Calculated properties

Calculations on Au4In3Sn3Sb2 [R3m, no. 160] ((0001)-plane biaxial strain: +1%) with r2SCAN+SOC yield a DOS near EF (about ±0.4 eV) of 0.407 states/eV per atom.